DFT results

Compound	Case	Method	RPBE adsorption potential U_ads(O*) [V]	Electrosorption valence γ of adsorbed O at the RPBE level	RPBE electrosorption potential of OH [V]	Electrosorption valency γ(OH) from DFT-RPBE
orthorhombic CuSe2	pH: 0	RPBE	1.11	-1.8	1.34	-1.1